crystal  space group  system  method  remark  photodiode hole mobility μ<sub>h</sub> [cm² V⁻¹ s⁻¹]
HgCdBr4  R-3m  wavelength: 355, thickness: 2000, diameter: 50, bias: 3, gap: HSE06, bands: semilocal, hole mobility: 2.1  a device simulation on DFT inputs  with an input set by hand  2.1